First-principles data

Task: estimate the r2SCAN on HSE06 geometries result for Cl on O's site in monoclinic ZrO2 (P21/c) (charge +2, spin 1/2, on the O site with 3 Zr at a mean 2.09 Å, about C1 symmetry, nucleus: Zr with 6 O at 2.02 to 2.33 Å and 1 Cl at 2.45 Å, 2.33 Å from the atom with the most spin) (remark: this charge is never the stable one; the isotropic part is numerically unsure by about 3 MHz; the isotropic part lacks core polarization; in a test radical the isotropic part was over 25% off the all-electron value).
Answer: isotropic ⁹¹Zr hyperfine coupling a 5.53 MHz

Q: What does PBEsol on HSE06 geometries give for Mg on Hf's site in HfZrO4 (Pc) (polar orthorhombic phase, Hf and Zr in alternate (001) planes, charge -1, spin 1/2, about C1 symmetry, nucleus: Zr with 7 O at 2.01 to 2.28 Å, 2.28 Å from the atom with the most spin) (remark: the isotropic part is numerically unsure by about 3 MHz; the isotropic part lacks core polarization)?
A: The isotropic ⁹¹Zr hyperfine coupling a is 6.90 MHz.